We ran Stillinger-Weber (force field) on monoclinic CdZn2HgSSe3 (#8) ((001) plane strained biaxially by -0.75%) and found that its mean atomic volume is 24.3 Å³ per atom.
When triclinic Ga4In2NP4As (#1) ((100) plane strained biaxially by +0.5%) is calculated with r2SCAN+rVV10, the mean atomic volume is 20.4 Å³ per atom.